First-principles data

- rhombohedral InScF6 (space group R-3, no. 148): r2SCAN net magnetization 0.00 Bohr magnetons per atom
- Zr6CoIn2 (space group P-62m): r2SCAN (remark: the magnetic order is undecided) net magnetization 0.18 Bohr magnetons per atom
- YPdRuO$_5$ (space group Pbam): r2SCAN net magnetization 0.00 Bohr magnetons per atom
- Zn$_2$SnSb$_2$Te (space group R3m): r2SCAN+rVV10 net magnetization 0.00 Bohr magnetons per atom
- Co$_2$Te$_3$ (space group R-3): PBEsol net magnetization 0.09 Bohr magnetons per atom
- orthorhombic Fe2HoSiC (space group Cmcm, no. 63): r2SCAN (remark: 4f moments left out) net magnetization 0.00 Bohr magnetons per atom
- pyrite-type NiSe$_2$ (space group Pa-3): r2SCAN+rVV10 net magnetization 0.00 Bohr magnetons per atom
- SnWO4 (space group Pnna): r2SCAN+rVV10 net magnetization 0.00 Bohr magnetons per atom
- YTh$_3$Cr$_8$Al$_6$C$_6$ (space group Cm): PBEsol net magnetization 0.00 Bohr magnetons per atom
- V$_4$ZnSi$_3$ (space group P-6c2): r2SCAN net magnetization 0.43 Bohr magnetons per atom
- SrRu4O12 (space group Im-3): r2SCAN (remark: the magnetic order is undecided) net magnetization 0.24 Bohr magnetons per atom
- GaGeCO$_6$ (space group P1): r2SCAN+rVV10 net magnetization 0.00 Bohr magnetons per atom
- GeIrF$_8$ (space group C2/c): r2SCAN (remark: the magnetic order is undecided) net magnetization 0.10 Bohr magnetons per atom
- Bi$_3$O$_4$ (space group P-1): r2SCAN+rVV10 net magnetization 0.00 Bohr magnetons per atom
- BiNbSbSe6 (space group P-1): r2SCAN net magnetization 0.00 Bohr magnetons per atom
- Ti$_6$V$_9$Al (space group Pm-3m): r2SCAN net magnetization 0.00 Bohr magnetons per atom
- Cu$_2$IrWRe$_2$S$_8$ (space group I-42m): r2SCAN net magnetization 0.00 Bohr magnetons per atom
- NiMnPtO$_5$ (space group Cc): r2SCAN+U (remark: the magnetic order is undecided) net magnetization 0.00 Bohr magnetons per atom
- PdRuMoO$_6$ (space group P4$_2$nm): r2SCAN net magnetization 0.00 Bohr magnetons per atom
- CoRuBO$_5$ (space group C2/c): r2SCAN+U net magnetization 0.00 Bohr magnetons per atom
- Al2HfS5 (space group P-3m1): r2SCAN+rVV10 net magnetization 0.00 Bohr magnetons per atom
- Mn$_3$P$_2$ (space group C2/m): r2SCAN+rVV10 net magnetization 0.00 Bohr magnetons per atom
- HfMnZn$_2$ (space group P-6m2): r2SCAN net magnetization 0.50 Bohr magnetons per atom
- Mg13Rh(CN2)14 (space group P-3m1): PBEsol net magnetization 0.02 Bohr magnetons per atom